Simulation summary

crystal, space group, functional, remark, calculated VBM–CBM gap [eV]
Mn2InP2, Cmmm, PBEsol, not the ground state, 0.00